SrCa2Se3 (space group P-3m1) | r2SCAN | formation energy -2.33 eV per atom
InAl5AsSb5 (space group P3m1, trigonal) | r2SCAN | formation energy -0.30 eV per atom